Simulation summary

Calculations on Zr₃RbC₂O₂ in P6₃/mmc with r2SCAN meta-GGA yield a density of 6.08 g/cm³, an energy above competing phases of 21 meV/atom, a cohesive energy of 6.74 eV/atom and a states at Fermi level of 0.11 per eV per atom.

With r2SCAN meta-GGA, we obtain for CuScSi in Cmcm a density of 4.80 g/cm³, an energy above competing phases of 224 meV/atom, a cohesive energy of 4.67 eV/atom and a states at Fermi level of 0.37 per eV per atom. In experiments on CuScSi (TiNiSi type, Pnma), the density is 4.81 g/cm³ (X-ray density, X-ray diffraction).